First-principles data

According to r2SCAN meta-GGA, CaRh2Zn3 (space group P6/mmm) has a minimum rhodium–zinc bond distance d_min of 2.52 Å and a minimum calcium–rhodium bond distance d_min of 3.01 Å.

At the r2SCAN meta-GGA level, nickel phosphide (Ni5P) (space group C2/m) shows a minimum nickel–phosphorus bond distance d_min of 2.19 Å.

At the r2SCAN meta-GGA level, Sc2MgAg3 (space group P-3m1) shows a minimum magnesium–silver bond distance d_min of 2.90 Å and a minimum scandium–silver bond distance d_min of 2.90 Å.

According to r2SCAN meta-GGA, ThZnAsN (space group R-3m) has a minimum thorium–nitrogen bond distance d_min of 2.35 Å and a minimum zinc–arsenic bond distance d_min of 2.47 Å.